We ran r2SCAN+SOC on the neutral Ge vacancy in BaRuIrGe2 (I-4m2, no. 119) (25-atom host supercell, chemical potentials taken from the elemental phases) (remark: doubtful: it includes the strain energy of another functional's geometry) and found that its formation energy is 3.80 eV.

When Se on the Te site (next to 2 Re and 1 Sn) in Re3SnS4Te4 (R3m, no. 160) (site fraction 1/16) is calculated with r2SCAN, the density of states within about 0.4 eV of the Fermi level is 0.391 states/eV per atom.